First-principles data

- CuPt₆W (#123): r2SCAN volume per atom 14.8 Å3/atom
- BiPCl (#12): r²SCAN+rVV10 electron band mass 0.39 m₀
- KRhZnH6 (P312): r2SCAN energy spacing of the two uppermost valence bands 0.00 eV
- Rb₂SiAs₂ (#72): r²SCAN+rVV10 pressure coefficient of the band gap dE_g/dP 15.7 meV/GPa, calculated ∂E_g/∂(ln V) -0.36 eV, incompressibility K 23.0 GPa
- Al₄Ga₃MgCa₂ (#115): r2SCAN magnitude of the Mg quadrupole coupling constant 6.99 MHz, maximum magnesium nuclear quadrupole resonance (NQR) frequency 2.10 MHz
- FeZr₂Ge (#11): r2SCAN mean Bader charge on zirconium atoms 1.35 e, mean Bader charge on iron atoms -1.14 e, mean Bader charge on germanium atoms -1.56 e
- AgNiBa₂N (#123): r2SCAN N 2p PDOS per atom integrated over occupied states 4.5, DOS-weighted average of E − E_F over occupied N 2p states -3.83 eV
- C12H16Br2CuN4O2 (P-1): r²SCAN+rVV10 ΔH_f -0.18 eV atom⁻¹